Computed values

Ge$_{2}$Sn in C2/m; GGA-PBEsol; electronic DOS in a window of about ±0.4 eV centered on the Fermi energy: 0.094 states/eV per atom
Zr5Ni2 in C2/c; r2SCAN+rVV10; electronic DOS in a window of about ±0.4 eV centered on the Fermi energy: 1.070 states/eV per atom
In8AlGaP6Sb4 in C2; r2SCAN meta-GGA; cell volume per atom: 28.1 A^3/atom
In$_{4}$MgMnSe$_{8}$ in R3m; PET-OMat-S (machine-learned potential); C$_{44}$: 13.81 GPa; highest zone-center phonon frequency of the computed cell: 253.3 cm-1; Hill-averaged Poisson ratio: 0.347; v$_{L}$ (polycrystal): 3.723 km/s; polycrystalline transverse sound velocity: 1.801 km/s; Θ$_{D}$ (elastic): 201.8 K
Ge$_{4}$Ir$_{2}$Ni in C2/m; MACE-MPA-0 (machine-learned potential); min. optical phonon freq. at Γ (imag. as negative): 80.51 cm-1
Cd4HgSTe4 in R3m; PET-OMAD-S (machine-learned potential); bulk modulus B: 43 GPa
F$_{2}$NbS$_{2}$ in P$\bar{1}$; r2SCAN+D3(BJ) (remark: doubtful); directionally averaged hole effective mass (harmonic mean): 3.696 m_0
Cu$_{2}$HfSn$_{4}$Zr in P4mm, neutral vacancy on the Zr sublattice (V$_{Zr}$), supercell size: 32 atoms, reference: pure elements; HSE06 hybrid DFT (remark: doubtful: it includes the strain energy of another functional's geometry); formation energy: 2.78 eV
Y7AuO12 in C2/c, far pair; GAM; total magnetic moment per cell: 4 Bohr magnetons; highest spin moment of any atom: 0.778 Bohr magnetons
Fe$_{5}$Pd$_{2}$Pt$_{5}$, thin film exposing the (100) face, around 12 Å in thickness, indices relative to the ordered structure's axes, outermost Fe exchanged for Mn; r2SCAN meta-GGA; net magnetic moment μ: 1.62 μB per atom
PtAu3, (11-20) film, about 7 Å thick ({110} on the underlying cubic axes), with Pd for the outermost Au; PBEsol+DMFT; largest long-lived d-shell local moment in the paramagnetic state: 0.077 Bohr magnetons; maximum short-time (τ = 0) d-shell moment: 0.646 Bohr magnetons; mass enhancement factor: 1.041
BaIr2PdGa4 in R-3m, neutral Ga vacancy (10-fold site), 32-atom cell; HSE06 hybrid DFT; electronic DOS in a window of about ±0.4 eV centered on the Fermi energy: 0.315 states/eV per atom
CS$_{2}$Ta$_{2}$, Nb substituting for Ta (Nb$_{Ta}$) in a sheet, 1-in-14 replacement; N12 (remark: doubtful: it includes the strain energy of another functional's geometry); substitution energy: 0.06 eV
ilmenite-type CuO$_{3}$V in R$\bar{3}$, Bi substituting for vanadium (Bi$_{V}$), 1-in-8 replacement; GGA-PBEsol; total magnetic moment per cell: 2 Bohr magnetons; highest spin moment of any atom: 0.260 Bohr magnetons
Cu$_{4}$InPd in F$\bar{4}$3m, neutral Pd-on-In antisite (Pd$_{In}$), 24-atom simulation cell; OFR2; electronic DOS in a window of about ±0.4 eV centered on the Fermi energy: 0.393 states/eV per atom
Ga4Al4Se7S in P3m1, neutral Se-on-Ga antisite (site 1 of 4), 48-atom cell, from the pure elements; r2SCAN+rVV10 (remark: doubtful: it includes the strain energy of another functional's geometry); formation energy: 2.62 eV